We ran SevenNet-0 (machine-learned potential) on La<sub>4</sub>IrO<sub>7</sub> (lanthanum iridium oxide) in C2/m, #12 ([010] axis strained uniaxially by -4.5%) and found that its E(ε) − E(0) is 15.36 meV per atom and its applied uniaxial stress (σ > 0 for tension) is -7.192 GPa. When Ag<sub>2</sub>GeS<sub>3</sub> in Cm, #8 is calculated with r2SCAN, the density of states within about 0.4 eV of the Fermi energy is 0.366 states/eV per atom. When B2CS in I-42d is calculated with mBEEF, the reciprocal of the direction-averaged inverse hole effective mass is 0.333 m₀. When Li2MoTe4 in I-42m (at 1 GPa) is calculated with r2SCAN+rVV10, the mean atomic volume is 30.7 Å³/atom. When ordered In<sub>0.25</sub>Al<sub>0.75</sub>P<sub>0.75</sub>Sb<sub>0.25</sub> in Pmm2, #25 ([001] axis strained uniaxially by -1%) is calculated with LDA (remark: doubtful), the effective mass of electrons is 0.25 m₀. When InTaO<sub>4</sub> (indium tantalum oxide) in Cmcm, #63 (biaxially strained by -1.6% in the (001) plane) is calculated with M06-SX, the calculated bandgap is 5.08 eV. We ran r2SCAN on ZrMnGe (zirconium manganese germanide) in P-62m, #189 (collinear up-up-down state) and found that its density of states within about 0.2 eV of the Fermi energy is 0.816 states/eV per atom, its spin polarization near the Fermi level is 4.08 % and its largest atomic spin magnetic moment is 3.390 μB. We ran r2SCAN on Cu2SiSe2Te in Imm2 and found that its formation energy per atom is -0.28 eV/atom. When Ge6H18F2N2Pd in C2/m is calculated with r2SCAN+rVV10, the density is 3.009 g/cc, the average nearest-neighbor distance is 1.466 Å, the lattice constant a is 9.705 Å, the lattice parameter b is 7.914 Å, the cell parameter along the c axis is 9.008 Å and the angle between the a and c axes of the conventional cell is 92.08 deg. When InSnS<sub>3</sub> (indium tin sulfide) in C2/m, #12 is calculated with r2SCAN+D3(BJ), the mean bond length between the Sn site and its 4 nearest neighbours is 2.412 Å. When KNaPH in P3m1, #156 ([11-20] axis strained uniaxially by -1.5%) is calculated with r2SCAN, the effective mass of electrons is 0.32 m₀. We ran rVV10 on PdPtSi<sub>2</sub> (palladium platinum silicide) in Pmc2<sub>1</sub>, #26 and found that its density of states within about 0.2 eV of the Fermi energy is 0.267 states/eV per atom.